DFT results

r2SCAN run on amorphous In-Zn-O with In:Zn = 1:3, 18 In atoms, pristine, quenched model 7 (remark: not checked against measurements; a learned potential made the glass) finished: mean initial-state In 1s BE shift of the 10 atoms with 5 O nearest neighbors (vs. the overall In mean) = -0.04 eV, mean initial-state In 1s BE shift of the 7 atoms with 6 O nearest neighbors (vs. the overall In mean) = 0.03 eV